| Crystal | Symmetry | System | Method | Remark | Electron band mass [m_e] |
|---|---|---|---|---|---|
| ordered GeS0.75Te0.25 | R3m | - | mBJ | - | 0.78 |
| AgK2Rb3O2Te | P-4m2 | - | r2SCAN | doubtful | 0.64 |
| Al4GaAs5 | Imm2 | - | optB88-vdW | doubtful | 0.33 |
| YKSeS | C2/m | - | r2SCAN | doubtful | 0.70 |
| GeGaSbSe | P3m1 | - | r2SCAN+rVV10 | - | 0.18 |
| Ca2MgPAs | Cmc21 | - | PBEsol | - | 0.34 |
| Al4Se4BrClI2 | P1 | - | SG4 | doubtful | 0.41 |
| GaAlWO6 (gallium aluminum tungsten oxide) | P-31c | - | r2SCAN+D3(BJ) | - | 1.17 |
| Mg2SiGeSe6 | R3 | - | LAK | - | 0.39 |
| Rb2NaNbO4 (rubidium sodium niobium oxide) | I-42m | - | HSE06 | - | 0.61 |
| ScBiO4 | C2/c | - | HSE06 | - | 0.41 |
| Cd2MgS2Se | I-4m2 | with the lattice vectors of MgZn2S2Se | PBEsol | - | 0.17 |